Relaxed structures from a DFT study of Mo on Al's site near the interface of amorphous Al2O3 on monolayer MoS2

They can include metastable forms and reference structures, such as a clean host or a free molecule. Learned potentials proposed many of the starting structures, and made any amorphous part.

A periodic cell (Al119H16Mo33O188S64, charge +2, net moment 1 μB), relaxed in HSE06+D3(BJ):
420
Lattice="12.6898 10.9897 0 -12.6898 10.9897 0 0 0 19.6064" pbc="T T T"
S 3.585 12.727 1.549
S 6.756 12.726 1.549
S 0.409 18.223 1.542
S 0.385 1.751 1.621
S -4.351 4.483 1.554
S -1.175 4.484 1.558
S 1.983 4.48 1.583
S 5.162 4.479 1.559
S -5.938 7.228 1.564
S -2.776 7.239 1.56
S 0.406 7.233 1.552
S 3.585 7.217 1.555
S 6.748 7.224 1.56
S -10.681 9.973 1.574
S -7.516 9.975 1.561
S -4.354 9.975 1.566
S -1.208 9.976 1.581
S 2.002 9.969 1.575
S 5.172 9.969 1.552
S 8.336 9.973 1.555
S 11.484 9.978 1.572
S -9.104 12.73 1.561
S -5.939 12.726 1.559
S -2.77 12.723 1.568
S 0.378 12.738 1.617
S 9.925 12.725 1.564
S -4.357 15.471 1.555
S -1.177 15.474 1.552
S 1.986 15.474 1.566
S 5.168 15.473 1.552
S -2.776 18.226 1.553
S 3.592 18.212 1.552
Mo -2.764 3.575 3.098
Mo 0.398 3.586 3.131
Mo 3.579 3.566 3.106
Mo -4.353 6.309 3.096
Mo -1.183 6.319 3.087
Mo 1.993 6.319 3.097
Mo 5.165 6.306 3.101
Mo -9.095 9.047 3.095
Mo 3.593 9.047 3.091
Mo -5.935 9.061 3.104
Mo -2.776 9.062 3.115
Mo 0.39 9.057 3.098
Mo 6.755 9.059 3.097
Mo 9.915 9.063 3.105
Mo -10.69 11.816 3.1
Mo -7.524 11.809 3.098
Mo -4.36 11.808 3.101
Mo -1.194 11.804 3.119
Mo 1.999 11.819 3.092
Mo 5.169 11.807 3.083
Mo 8.333 11.804 3.091
Mo 11.499 11.8 3.114
Mo -5.941 14.556 3.1
Mo -2.765 14.567 3.095
Mo 0.4 14.576 3.119
Mo 3.582 14.557 3.091
Mo 6.752 14.555 3.094
Mo -4.355 17.3 3.092
Mo -1.178 17.31 3.079
Mo 1.996 17.31 3.088
Mo 5.166 17.295 3.099
Mo 0.392 20.046 3.088
S 0.406 1.735 4.648
S -4.353 4.478 4.638
S -1.193 4.514 4.631
S 1.998 4.5 4.648
S 5.167 4.477 4.641
S -5.937 7.225 4.638
S -2.767 7.223 4.635
S 0.4 7.227 4.632
S 3.581 7.225 4.639
S 6.752 7.227 4.636
S -10.701 9.96 4.597
S -7.523 9.977 4.638
S -1.184 9.973 4.65
S 1.996 9.97 4.595
S 5.167 9.978 4.624
S 8.333 9.979 4.641
S 11.508 9.967 4.643
S -9.105 12.719 4.631
S -5.943 12.725 4.64
S -2.779 12.738 4.634
S 0.408 12.731 4.644
S 3.593 12.72 4.612
S 6.751 12.721 4.629
S 9.915 12.73 4.628
S -4.351 15.472 4.636
S -1.188 15.505 4.624
S 2.002 15.488 4.636
S 5.166 15.463 4.634
S -2.761 18.216 4.624
S 0.407 18.219 4.623
S 3.581 18.211 4.636
S -4.359 9.981 4.651
H 2.289 10.535 6.589
H -10.702 10.731 6.595
H -4.497 7.057 6.814
H -4.135 17.755 6.753
H 8.76 12.579 7.019
H -3.445 12.96 7.086
O -1.325 3.379 7.247
H 3.296 13.302 7.233
H -9.495 13.353 7.322
O 2.337 13.544 7.332
O -1.264 14.492 7.345
O 2.242 2.707 7.375
O 2.393 10.738 7.536
O -10.458 10.978 7.496
O -2.031 8.923 7.667
O 10.574 9.164 7.735
O 4.908 13.116 7.705
O -0.975 17.579 7.699
O -4.001 17.768 7.707
O -0.388 0.645 7.833
O -1.257 6.275 7.763
O -4.287 6.959 7.751
O -0.258 11.529 7.845
O 9.276 12.501 7.819
O -7.972 13.086 7.752
O 0.767 8.625 7.883
O 5.863 10.1 7.856
O -3.102 12.605 7.908
O 0.758 19.905 7.88
Al -1.639 1.902 8.005
O 3.95 4.923 8.008
O -5.952 15.528 7.986
O 6.658 15.63 8.005
O 1.048 5.376 8.069
O 3.818 15.798 8.081
Al -0.652 15.882 8.118
O 1.103 16.317 8.075
Al 1.261 1.402 8.235
Al -2.574 7.402 8.233
Al -0.695 9.799 8.236
Al 1.422 12.235 8.198
Al -1.278 13.024 8.233
Al -2.377 18.542 8.222
Al -0.657 4.572 8.257
Al 0.273 6.97 8.302
Al 5.251 14.715 8.336
Al 0.8 18.138 8.299
O 2.713 18.599 8.31
Al -0.663 20.876 8.268
Al 2.322 4.196 8.369
O 3.659 8.138 8.386
O -8.15 9.941 8.405
Al -7.367 14.62 8.364
Al 2.297 9.247 8.521
Al -10.199 9.422 8.468
Al 2.181 14.983 8.459
O 5.901 7.098 8.65
O -7.13 7.171 8.588
Al -7.519 11.645 8.643
Al 5.497 11.758 8.563
Al -5.341 16.967 8.638
Al -5.632 6.138 8.679
Al 4.213 6.479 8.759
Al 3.913 17.424 8.754
Mo 5.488 8.956 9.149
O -5.843 12.089 9.071
O 0.567 13.689 9.091
O 0.453 2.852 9.208
Al -7.191 8.774 9.351
Al -4.123 12.381 9.37
O 6.895 12.309 9.452
Al 8.743 12.539 9.557
O 2.357 12.032 9.671
O -10.462 12.157 9.698
O -2.033 1.93 9.766
O 4.668 10.817 9.845
O -1.176 4.66 9.947
O -2.665 7.115 9.941
O -1.082 15.817 9.857
O -2.522 18.217 9.924
O 2.727 3.867 10.043
O 0.083 7.227 10.026
O -0.669 9.851 10.004
O -1.718 12.91 9.982
O 0.274 18.309 10.005
O 5.274 14.536 10.149
O 2.641 14.677 10.133
O -0.624 20.946 10.065
O -5.813 9.374 10.225
O 2.076 9.531 10.245
O -10.529 9.704 10.238
O -3.307 11.028 10.159
O -7.378 14.444 10.157
O 6.942 9.234 10.346
O 9.313 11.02 10.262
O -4.935 17.078 10.342
O 3.732 6.199 10.447
O -5.194 6.255 10.39
O -7.862 11.643 10.426
O 3.665 17.159 10.508
Al 1.704 2.587 10.598
Al 1.602 13.306 10.647
O -4.64 13.554 10.615
Al -0.899 3.019 10.734
O 8.231 13.828 10.697
Al -1.266 6.234 10.789
Al 3.134 10.971 10.812
Al 11.082 11.214 10.835
Al -1.426 11.263 10.825
Al -6.475 12.929 10.827
Al 6.477 13.434 10.839
Al -0.955 14.312 10.75
Al -1.104 17.396 10.774
O 4.699 8.517 10.906
O -8.05 8.596 10.871
Al -9.564 11.207 10.909
Al 0.605 19.828 10.923
Al 0.486 8.749 10.951
Al 4.064 4.492 11.085
Al -4.45 10.103 11.078
Al 3.938 15.466 11.101
Al 8.274 10.063 11.234
O -0.259 1.256 11.387
Al -3.792 7.137 11.385
O 0.223 11.853 11.375
Al -3.68 18.11 11.351
Al 3.407 7.511 11.633
Al 3.427 18.565 11.612
Al -7.057 9.953 11.74
O 0.593 3.337 11.802
O 0.488 14.206 11.812
Al -5.777 16.57 11.788
Al -5.925 5.695 11.881
O -3.516 8.836 11.857
O 9.23 8.79 11.911
Al 5.709 9.803 11.856
O -5.647 11.181 11.959
O -2.043 3.426 12.142
O -2.529 6.122 12.137
O 1.734 7.851 12.096
O 7.052 11.019 12.113
O 2.628 12.646 12.142
O -10.12 12.705 12.08
Al -3.856 14.091 12.067
O -2.152 14.537 12.064
O -2.382 17.216 12.12
O 1.787 18.94 12.129
O -0.073 16.671 12.238
O 5.357 5.009 12.257
O -0.176 5.692 12.289
O 4.025 10.443 12.302
Al 8.914 14.223 12.255
O 5.262 15.957 12.323
O -0.598 19.391 12.323
O -0.642 8.411 12.37
O -8.759 10.432 12.363
O -2.03 10.83 12.488
O 10.597 10.789 12.543
O 5.971 13.295 12.53
O 2.91 4.396 12.587
O -6.815 13.29 12.587
O 2.861 15.345 12.606
O -5.034 4.363 12.713
O 7.794 6.765 12.744
O -4.973 15.273 12.705
O -4.963 6.832 12.82
Al 0.706 1.634 12.852
Al 0.786 12.501 12.902
Al 1.013 4.453 13.111
Al -1.716 4.895 13.138
Al -2.128 9.134 13.075
Al 1.018 15.405 13.086
Al -1.733 15.938 13.125
Al 0.517 18.134 13.127
Al -2.061 20.08 13.132
Al 0.443 7.137 13.159
O -6.488 9.032 13.162
O -3.863 12.766 13.187
O 8.803 12.779 13.216
O 4 7.111 13.296
O 6.218 8.878 13.257
O 4.039 18.131 13.252
O -11.319 11.052 13.644
Al -5.612 12.238 13.59
Al 7.078 12.194 13.614
Al -9.492 13.701 13.581
Al 3.192 13.7 13.618
Al -2.36 12.034 13.701
Al 10.319 12.042 13.714
Al -6.599 14.806 13.677
Al 6.047 14.805 13.744
Al -9.573 10.827 13.807
Al 3.194 10.843 13.77
O 1.447 10.996 13.764
Al 3.393 5.571 13.993
Al 3.459 16.566 13.95
O -0.689 1.553 14.089
O 1.479 2.88 14.111
Al -4.573 5.697 14.127
O 1.577 5.885 14.111
Al -7.771 8.386 14.143
O -0.674 12.523 14.052
O 1.468 13.831 14.125
Al -4.579 16.712 14.133
O 1.608 16.845 14.118
Al 4.911 8.3 14.235
O -0.491 4.344 14.348
O -3.081 4.677 14.294
O -0.495 15.333 14.304
O -3.045 15.811 14.325
O 4.332 3.884 14.452
O -3.235 8.637 14.474
O 9.473 8.594 14.524
O 4.297 14.875 14.503
O -8.982 12.279 14.607
O 3.801 12.266 14.585
O -0.529 18.126 14.646
O -0.61 7.115 14.683
Al -5.194 9.146 14.73
Al 7.49 9.101 14.818
O 3.662 9.481 14.832
O -5.724 10.903 14.766
O 6.942 10.86 14.817
O -5.822 13.598 14.793
O 6.814 13.556 14.807
O -6.144 16.241 14.799
O 6.558 16.228 14.81
O -0.99 20.72 14.83
O -9.037 9.5 14.856
O -0.988 9.731 14.87
Al -12.435 10.946 15.006
Al 0.277 10.911 15.063
O -2.9 11.412 15.2
O 9.782 11.41 15.217
Al -0.111 2.814 15.404
Al -0.107 13.795 15.364
O -6.646 8.25 15.467
O 6.02 8.224 15.566
Al 0.018 5.614 15.713
O -4.196 6.506 15.722
Al 0.057 16.623 15.658
O 3.76 16.971 15.683
O 3.652 5.867 15.777
Al -2.568 7.123 15.784
O -4.254 17.549 15.754
Al -2.604 18.13 15.806
Al -2.823 4.322 16.05
Al -0.155 8.353 15.981
Al -2.663 9.795 16.019
Al 10.039 9.797 16.035
Al -2.778 15.335 16.038
Al -0.128 19.347 15.953
O 1.154 9.581 16.12
O 1.166 20.594 16.055
O 0.517 1.259 16.212
O -1.902 2.806 16.244
Al 4.416 4.327 16.232
O 0.504 12.25 16.226
O -1.892 13.8 16.202
Al 4.105 12.384 16.341
O -1.714 5.646 16.403
Al -9.806 9.529 16.439
Al 2.884 9.505 16.422
O -4.445 9.621 16.407
Al -8.608 12.415 16.354
Al 4.28 15.39 16.393
O -1.685 16.675 16.39
O 0.665 4.089 16.503
O 8.26 9.607 16.454
O 0.648 15.086 16.482
Al -5.644 5.466 16.587
O 0.954 6.969 16.62
Al -5.621 11.005 16.611
Al -5.67 13.729 16.556
Al 6.972 13.713 16.579
Al -5.612 16.481 16.606
O 0.997 17.956 16.624
Al 7.07 10.988 16.66
Al -2.84 12.376 16.665
Al 9.84 12.371 16.688
O 3.309 13.897 16.733
O 3.355 2.995 16.772
O -4.402 4.092 16.776
O -1.789 8.349 16.764
O -6.957 12.291 16.831
O -4.357 15.108 16.765
O -1.753 19.345 16.755
O 5.733 12.265 16.885
O -6.787 15.057 17.026
O 5.845 15.052 17.024
Al 2.706 17.62 16.964
Al 2.639 6.599 17.081
O 3.018 11.15 17.124
O -9.678 11.177 17.144
O -4.532 12.421 17.111
O 8.148 12.415 17.131
Al -7.102 8.078 17.152
Al 5.565 8.057 17.247
O 3.63 8.132 17.269
O -9.042 8.159 17.265
O -2.121 10.98 17.466
O 10.576 10.974 17.475
Al 1.971 14.72 17.543
Al 1.989 3.796 17.604
O -6.386 6.639 17.646
Al 1.386 11.745 17.639
Al -11.317 11.763 17.642
O 6.301 6.614 17.703
O -6.727 9.779 17.667
O 5.968 9.758 17.739
O 2.927 16.13 17.86
H -1.347 10.836 18.037
H 11.351 10.825 18.044
O 2.667 5.262 18.156
H -7.231 10.207 18.363
H 5.475 10.201 18.433
O 1.557 2.331 18.542
O 1.543 13.313 18.546
O -12.329 10.754 18.587
O 0.359 10.782 18.617
H 0.645 10.093 19.212
H 0.995 13.31 19.349
H 0.658 21.14 19.264
H 1.031 2.333 19.359

A periodic cell (Al119H16Mo33O188S64, charge +1, net moment 2 μB), relaxed in HSE06+D3(BJ):
420
Lattice="12.6898 10.9897 0 -12.6898 10.9897 0 0 0 19.6064" pbc="T T T"
S 0.408 7.221 1.55
S 3.585 7.205 1.546
S 6.749 7.211 1.55
S 5.17 9.958 1.545
S 8.336 9.96 1.549
S -4.355 15.456 1.548
S -2.773 18.212 1.549
S 0.413 18.206 1.545
S 0.387 1.737 1.617
S -4.353 4.468 1.556
S -1.174 4.469 1.556
S 1.985 4.465 1.578
S -5.94 7.211 1.567
S -2.776 7.223 1.559
S -10.681 9.955 1.576
S -7.517 9.956 1.563
S -4.353 9.957 1.564
S -1.203 9.96 1.581
S 2.002 9.957 1.575
S 11.486 9.963 1.569
S -9.104 12.711 1.558
S -5.94 12.707 1.555
S -2.767 12.707 1.565
S 0.382 12.722 1.622
S 3.583 12.714 1.556
S 6.753 12.713 1.551
S 9.925 12.711 1.561
S -7.527 15.452 1.551
S -1.173 15.458 1.552
S 1.986 15.457 1.575
S 5.166 15.456 1.559
S 3.59 18.195 1.56
Mo -2.764 3.56 3.096
Mo 0.4 3.57 3.128
Mo 3.581 3.55 3.1
Mo -4.352 6.293 3.098
Mo -1.18 6.304 3.084
Mo 1.996 6.304 3.09
Mo 5.166 6.292 3.09
Mo -9.096 9.031 3.1
Mo -5.934 9.045 3.105
Mo -2.774 9.047 3.114
Mo 0.395 9.043 3.1
Mo 3.594 9.033 3.086
Mo 6.754 9.045 3.088
Mo 9.915 9.049 3.1
Mo -10.69 11.801 3.098
Mo -7.524 11.792 3.097
Mo -4.359 11.791 3.096
Mo -1.191 11.787 3.118
Mo 2 11.802 3.098
Mo 5.167 11.79 3.085
Mo 8.333 11.789 3.087
Mo 11.5 11.786 3.11
Mo -5.94 14.541 3.093
Mo 3.582 14.541 3.101
Mo 6.752 14.54 3.097
Mo -2.765 14.553 3.09
Mo 0.399 14.56 3.125
Mo -4.355 17.286 3.084
Mo -1.178 17.294 3.078
Mo 1.995 17.294 3.097
Mo 5.166 17.279 3.105
Mo 0.392 20.031 3.089
S 0.406 1.721 4.646
S -4.351 4.462 4.639
S -1.191 4.499 4.628
S 2.002 4.485 4.643
S -5.935 7.21 4.641
S -2.764 7.208 4.633
S 0.405 7.208 4.628
S 3.585 7.208 4.629
S 6.751 7.213 4.628
S -10.703 9.947 4.599
S -7.522 9.963 4.64
S -4.357 9.967 4.648
S 2.003 9.952 4.605
S 5.167 9.958 4.617
S 8.33 9.962 4.637
S -9.104 12.706 4.629
S -5.941 12.712 4.636
S -2.777 12.724 4.625
S 0.408 12.714 4.649
S 3.592 12.703 4.624
S 6.751 12.702 4.63
S 9.915 12.714 4.624
S 5.168 15.447 4.641
S -7.52 15.454 4.633
S -4.353 15.459 4.629
S -1.193 15.49 4.626
S 1.999 15.469 4.647
S -2.764 18.203 4.619
S 0.402 18.205 4.627
S 3.581 18.197 4.643
S -1.185 20.943 4.64
S -1.181 9.956 4.65
H -10.718 10.69 6.615
H 2.316 10.713 6.638
H -4.092 17.684 6.74
H -4.506 7.063 6.808
H 8.81 12.509 7.005
H -3.692 12.702 6.962
O -1.31 3.346 7.23
H -9.491 13.324 7.339
O -1.165 14.422 7.332
O 2.244 2.68 7.382
H 3.311 13.242 7.36
O -10.46 10.942 7.51
O 2.348 13.485 7.473
O 5.776 10.126 7.641
O 2.327 10.756 7.605
O -1.285 6.26 7.734
O -4.292 6.974 7.744
O -2.063 8.952 7.708
O 4.921 13.129 7.719
O -0.932 17.481 7.734
O -3.955 17.68 7.694
O -2.085 20.068 7.723
O -0.376 0.602 7.839
O 0.692 8.599 7.795
O -3.248 12.531 7.794
O 9.322 12.456 7.81
O -7.972 13.048 7.76
O -0.299 11.546 7.863
O 0.762 19.858 7.907
Al -1.607 1.876 8.014
O 3.971 4.886 7.987
O 1.03 5.345 8.037
O -5.911 15.442 7.98
O 6.685 15.641 7.964
O 3.584 8.021 8.132
Al -1.477 12.934 8.084
O 3.854 15.789 8.109
Al 1.268 1.373 8.249
Al -0.671 4.557 8.235
Al -2.583 7.407 8.228
Al -0.696 9.8 8.249
Al -0.589 15.784 8.195
O 1.155 16.272 8.151
Al -2.342 18.455 8.219
Al 2.339 4.193 8.348
Al 0.256 6.943 8.253
Al 2.284 9.128 8.343
Al 0.812 18.089 8.342
O 2.725 18.576 8.34
Al -0.663 20.83 8.282
O -8.143 9.924 8.416
Al 5.588 11.709 8.437
Al 1.372 12.234 8.373
Al -7.359 14.589 8.358
Al 5.298 14.713 8.36
Al -10.204 9.392 8.491
Al 2.245 14.957 8.543
O 5.937 7.024 8.586
O -7.12 7.164 8.608
Al -5.336 16.913 8.614
Al -5.621 6.134 8.677
Al 4.241 6.487 8.688
Al -7.513 11.622 8.67
Al 3.93 17.41 8.786
Mo 5.549 8.945 9.058
O -5.843 12.086 9.105
O 0.443 2.809 9.216
O 0.657 13.711 9.289
Al -7.193 8.763 9.373
O 6.939 12.325 9.385
Al -4.108 12.394 9.387
Al 8.764 12.519 9.544
O -10.442 12.144 9.706
O -2.02 1.921 9.768
O 4.789 10.833 9.783
O -1.869 12.891 9.818
O -1.178 4.645 9.927
O -2.663 7.113 9.932
O 2.293 11.931 9.875
O -1.03 15.682 9.915
O -2.483 18.146 9.92
O 2.715 3.869 10.029
O 0.057 7.213 9.976
O -0.618 9.91 10.026
O 0.271 18.268 10.042
O 2.083 9.38 10.082
O -0.627 20.925 10.076
O -5.819 9.366 10.243
O -3.337 10.994 10.157
O -7.39 14.416 10.152
O 5.385 14.604 10.176
O 2.812 14.653 10.189
O -10.539 9.689 10.256
O 9.34 11.002 10.252
O -4.912 17.051 10.318
O 3.751 6.196 10.393
O -5.172 6.252 10.384
O 6.964 9.215 10.381
O -7.854 11.598 10.458
O 3.694 17.171 10.545
Al 1.71 2.579 10.594
Al 3.246 10.676 10.608
O -4.634 13.557 10.625
Al -0.891 3.009 10.731
O 8.255 13.799 10.699
Al -0.792 14.051 10.726
Al -1.272 6.218 10.769
Al 11.089 11.206 10.845
Al -1.543 11.271 10.8
Al -6.461 12.926 10.836
Al 1.782 13.368 10.784
Al 6.502 13.386 10.826
Al -1.09 17.273 10.771
O -8.062 8.612 10.889
O 4.621 8.578 10.854
Al 0.49 8.707 10.902
Al -9.572 11.188 10.928
Al 0.588 19.803 10.945
Al 4.068 4.503 11.053
Al -4.47 10.09 11.107
Al 8.282 10.048 11.214
Al 4.026 15.503 11.172
Al -3.657 18.086 11.326
O -0.25 1.246 11.401
Al -3.78 7.143 11.382
O -0.09 12.175 11.412
Al 3.416 7.506 11.571
Al 3.422 18.58 11.639
Al 5.728 9.828 11.747
Al -7.074 9.982 11.74
O 0.598 3.338 11.797
Al -5.768 16.581 11.762
Al -5.884 5.684 11.876
O -3.503 8.835 11.86
O 9.269 8.775 11.882
O 0.613 14.311 11.882
O 1.732 7.85 12.048
O -5.649 11.195 11.966
O -2.031 3.431 12.144
O -2.525 6.115 12.12
O 7.076 11.074 12.069
O -10.116 12.709 12.086
Al -3.813 14.103 12.057
O -2.069 14.411 12.068
O -2.401 17.121 12.095
O 5.364 5.018 12.23
O 4.01 10.518 12.214
Al 8.925 14.221 12.244
O 1.779 18.941 12.154
O -0.171 5.699 12.266
O -0.64 8.42 12.342
O 2.589 12.755 12.336
O -0.074 16.712 12.295
O -8.78 10.425 12.395
O 5.304 15.993 12.377
O -0.588 19.441 12.376
O -2.074 10.843 12.497
O 5.991 13.33 12.531
O 2.913 4.419 12.567
O 10.588 10.809 12.557
O -6.825 13.298 12.59
O -4.995 4.376 12.726
O 7.803 6.777 12.72
O -4.959 15.281 12.679
O 2.886 15.442 12.676
O -4.949 6.843 12.816
Al 0.709 1.648 12.862
Al 0.727 12.642 12.941
Al 1.023 4.471 13.095
Al -1.709 4.905 13.134
Al 0.446 7.151 13.132
Al -2.113 9.154 13.088
Al -1.718 15.863 13.104
Al -2.08 20.1 13.121
O 6.215 8.946 13.197
O -6.485 9.064 13.168
O -3.884 12.786 13.191
O 8.813 12.805 13.238
Al 1.035 15.489 13.156
Al 0.491 18.179 13.174
O 3.997 7.147 13.259
O 4.038 18.175 13.288
Al 3.136 11.019 13.628
Al 7.08 12.223 13.595
Al -5.615 12.262 13.595
Al -9.483 13.725 13.57
O -11.32 11.077 13.676
O 1.368 11.062 13.7
Al -2.368 12.078 13.692
Al 10.323 12.064 13.728
Al 3.155 13.798 13.734
Al -6.592 14.825 13.656
Al -9.578 10.856 13.835
Al 6.06 14.833 13.762
Al 3.402 5.61 13.963
Al 3.454 16.636 14.015
O -0.686 1.581 14.103
O 1.488 2.907 14.107
Al -4.557 5.721 14.134
O 1.579 5.915 14.084
Al 4.873 8.41 14.15
O -0.7 12.58 14.108
Al -4.556 16.707 14.095
Al -7.771 8.438 14.156
O 1.444 13.932 14.25
O 1.597 16.919 14.196
O -0.48 4.371 14.342
O -3.055 4.722 14.312
O -3.045 15.763 14.308
O 4.338 3.912 14.43
O -0.503 15.382 14.357
O 9.475 8.636 14.513
O -3.244 8.663 14.479
O -8.979 12.313 14.619
O 3.777 12.328 14.616
O 4.313 14.94 14.565
O -0.619 7.141 14.657
Al -5.195 9.176 14.738
O 3.619 9.596 14.714
O -0.558 18.177 14.7
Al 7.465 9.143 14.777
O -1.001 9.76 14.831
O -5.732 10.931 14.776
O 6.936 10.899 14.8
O -5.832 13.623 14.794
O 6.818 13.581 14.817
O -6.13 16.257 14.771
O 6.583 16.251 14.828
O -9.032 9.541 14.894
O -0.992 20.77 14.892
Al -12.434 10.985 15.039
Al 0.244 10.971 15.036
O 9.779 11.447 15.234
O -2.899 11.451 15.203
Al -0.103 2.851 15.407
Al -0.115 13.85 15.427
O -6.647 8.282 15.478
O 5.977 8.281 15.494
Al 0.022 5.651 15.698
O -4.186 6.537 15.734
Al 0.037 16.669 15.706
O 3.763 17.025 15.744
O -4.232 17.56 15.706
O 3.643 5.888 15.752
Al -2.559 7.153 15.778
Al -2.587 18.166 15.782
Al -0.154 8.395 15.942
Al -2.67 9.828 16.011
Al 10.026 9.828 16.041
Al -2.786 15.365 16.04
Al -0.143 19.4 16.001
Al -2.81 4.359 16.063
O 1.139 9.636 16.079
O 1.169 20.636 16.1
O 0.526 1.308 16.23
Al 4.426 4.362 16.199
O 0.491 12.276 16.245
O -1.893 2.841 16.259
Al 2.879 9.57 16.316
O -1.894 13.838 16.254
O -1.699 5.684 16.412
O 8.238 9.631 16.43
O -4.446 9.655 16.413
Al 4.1 12.421 16.355
Al -8.606 12.459 16.364
Al 4.29 15.436 16.439
O -1.707 16.707 16.408
O 0.674 4.133 16.496
Al -9.803 9.571 16.475
Al -5.626 5.5 16.599
O 0.954 7.017 16.582
Al -5.622 11.04 16.616
Al 7.064 11.021 16.641
Al 6.974 13.746 16.586
Al -5.67 13.766 16.556
O 0.625 15.139 16.56
Al -5.608 16.518 16.566
O -1.777 8.388 16.747
Al -2.84 12.406 16.674
Al 9.837 12.409 16.699
O 0.979 18.006 16.681
O 3.361 3.045 16.772
O -4.387 4.123 16.791
O -6.958 12.327 16.845
O 3.317 13.941 16.774
O -4.365 15.141 16.766
O -1.783 19.378 16.781
O 5.731 12.301 16.892
Al 2.639 6.652 17.04
O -6.789 15.098 17.012
Al 2.689 17.662 17.016
O 3.017 11.174 17.115
O 8.143 12.444 17.136
O -4.533 12.454 17.117
O 5.862 15.09 17.053
Al -7.104 8.109 17.163
Al 5.546 8.103 17.175
O 3.62 8.192 17.176
O -9.673 11.227 17.169
O -9.045 8.202 17.308
O -2.124 11.002 17.469
O 10.555 11.01 17.501
Al 1.999 3.858 17.599
O 6.295 6.668 17.638
Al 1.386 11.752 17.638
Al 1.969 14.752 17.583
O -6.373 6.676 17.657
O -6.726 9.813 17.676
O 5.955 9.792 17.704
Al -11.31 11.818 17.662
O 2.918 16.169 17.91
H -1.347 10.856 18.032
O 2.651 5.337 18.149
H 11.334 10.867 18.062
H -7.241 10.246 18.359
H 5.412 10.247 18.351
O 1.567 2.396 18.549
O -12.324 10.823 18.619
O 0.367 10.792 18.632
O 1.547 13.318 18.559
H 0.647 10.038 19.144
H 0.667 21.171 19.257
H 1.04 2.405 19.364
H 0.99 13.307 19.355
